the study of adsorption in HSE06 (starting from r2SCAN's structures) predicts that the (2 0 -1) surface of La4Gd2O9 in C2/m (slab: large) has an adsorption energy E_ads of OH calculated with the HSE06 hybrid functional of 1.79 eV.